Crystal & System & Method & Remark & E$_B$(Al 2p3/2) − E$_B$(substrate Al 2p3/2) [eV] \\
\hline
amorphous Al$_2$O$_3$ with 7.2 OH groups/nm² & surface Al atom (bonded to 5 O, and to F of the adsorbate; 2.0 Å below the adsorbate-free surface's top heavy atom) beside intact adsorbed CH3F, θ = 0.90 nm⁻² & PBEsol ΔSCF on r2SCAN+rVV10 geometries & its lab check passed, but had no case like this; one small patch, and a learned potential made the glass; the surface is metastable, as it has a lower form & 0.87 \\